Crystal & Case & Theory & Remark & Closest-neighbor bond length of the H atom, to Ru [angstrom] & Atoms-in-molecules (AIM) net charge on the hydrogen atom [e] \\
\hline
interstitial H atom in a stack of amorphous SiO2 between two Ru(0001) electrodes, with 1.1 excess O atoms per nm² & 3.2 Å deep in the electrode from interface 2, areal density 10.5×10¹³ cm⁻² & r2SCAN & one site in one model & 1.91 & -0.24 \\